Calculated properties

Fe2GdBaO5 in #51, (201)-oriented surface, top layer a half-occupied layer of Ba, then 2 O | r2SCAN+U | γ_surf 0.90 J/m²
Zn2CuLa in #63, (001)-oriented surface, top layer Zn, then LaCu | r²SCAN | γ_surf 1.24 J/m²
Al2SrS4 in #66, (010)-oriented surface, top layer a half-occupied layer of Sr, then S | r²SCAN | γ_surf 0.48 J/m²
PdRb2H4 in #136, (101)-oriented surface, top layer Rb, then 2 H | r²SCAN | γ_surf 0.15 J/m²
LaFeSi2 in Cmcm, (150) surface, ending in Fe over Si | r²SCAN | γ_surf 1.09 J/m²
CoMg2Y in #2, (010)-oriented surface, top layer Mg, then MgCo | r²SCAN | γ_surf 1.07 J/m²
MnB in Cmcm, (010) surface, ending in Mn over B | r²SCAN | γ_surf 2.29 J/m²
AlFeLa3S7 in #173, (10-10)-oriented surface, top layer a half-occupied layer of Fe, then S | r²SCAN | γ_surf 0.65 J/m²
AuCoBa2N in #123, (001)-oriented surface, top layer a half-occupied layer of CoAu, then Ba2N | r²SCAN | γ_surf 0.89 J/m²
K2Mg2Si2O7 in P-31m, (10-10) surface, ending in KMg over 2 O | r²SCAN | γ_surf 0.83 J/m²
TaSi2 in #139, (101)-oriented surface, top layer Si, then Ta | r²SCAN | γ_surf 2.18 J/m²
Ca3Fe3SbSi2O14 in P321, (10-10) surface, ending in O over Ca | r2SCAN+U | γ_surf 0.98 J/m²
cubic inverse perovskite Ca3GeO, (100)-oriented surface, top layer a half-occupied layer of Ca2O, then CaGe | r²SCAN (remark: The ionisation energy lies outside the usual range, so it may be wrong) | γ_surf 1.01 J/m²
AlFe2B2 in #65, (111)-oriented surface, top layer B, then Fe | r²SCAN | γ_surf 2.32 J/m²
CaLaPS in R3m, (11-20) surface, ending in CaLaPS over CaLaPS | r2SCAN+rVV10 | γ_surf 1.26 J/m²
monoclinic CoGe in #12, (510)-oriented surface, top layer Ge, then Ge and 4 Co | r²SCAN | γ_surf 1.70 J/m²
GaNb3C in #63, (010)-oriented surface, top layer Ga, then 2 Nb | r²SCAN | γ_surf 2.45 J/m²
CrNb3B7 in #63, (113)-oriented surface, top layer B, then NbCrB4 | r²SCAN | γ_surf 2.35 J/m²
InZn4Sr2Ge3 in #115, (112)-oriented surface, top layer Ge, then Zn | r²SCAN | γ_surf 0.70 J/m²
Y6IrO12 in R-3, (11-20) surface, ending in Y over O | r²SCAN | γ_surf 1.36 J/m²
Dy2O6S in #15, (001)-oriented surface, top layer Dy, then O | r²SCAN | γ_surf 1.05 J/m²
NaFe(SO4)F·2H2O in #11, (100)-oriented surface, top layer 2 H, then Na | r2SCAN+U | γ_surf 0.31 J/m²
ordered TiGe1.5Si0.5 in #51, (100)-oriented surface, top layer Ti2Ge3Si, then Ti2Ge3Si | r²SCAN | γ_surf 1.31 J/m²
AlCaSiN3 in #4, (100)-oriented surface, top layer AlN, then Ca | r²SCAN | γ_surf 1.64 J/m²
Bi2O9S2 in #2, (001)-oriented surface, top layer O, then O and O | r²SCAN | γ_surf 0.40 J/m²
palmierite-type Nb2Ba3O8, (01-15)-oriented surface, top layer O, then 2 O | r²SCAN | γ_surf 0.60 J/m²
Ir2Ho in #227, (111)-oriented surface, top layer a half-occupied layer of Ir, then Ho | r²SCAN | γ_surf 2.22 J/m²
V4SiSe4S4 in #216, (100)-oriented surface, top layer 2 Se, then 2 S | r²SCAN | γ_surf 0.33 J/m²
CuTi5Sb3 in #193, (10-11)-oriented surface, top layer a half-occupied layer of Ti2Cu, then Sb | r²SCAN | γ_surf 1.56 J/m²
CaCO3 in P-1, (001) surface, ending in O over O and CaC | r²SCAN | γ_surf 0.42 J/m² [experiment: CaCO3 (R-3c): surface energy = 0.23 J/m² (experimental)]
InPt2Pu2 in #127, (110)-oriented surface, top layer a half-occupied layer of In, then Pu | r²SCAN | γ_surf 1.33 J/m²
CoSnB2O6 in #148, (0001)-oriented surface, top layer a half-occupied layer of Co, then BO3 | r2SCAN+U | γ_surf 1.08 J/m²